Calculated properties

Calculations on NbLi5O4 (P2/c, no. 13) with r²SCAN yield a density ρ of 3.66 g cm⁻³, an energy relative to the most stable decomposition products of 141 meV/atom, a cohesive energy of the solid of 4.66 eV atom⁻¹ and a D(E_F) of 0.04 per eV per atom.
Calculations on W3SiN5 (C2/m, no. 12) with r²SCAN yield a density ρ of 11.33 g cm⁻³, an energy relative to the most stable decomposition products of 62 meV/atom, a cohesive energy of the solid of 6.52 eV atom⁻¹ and a D(E_F) of 0.14 per eV per atom.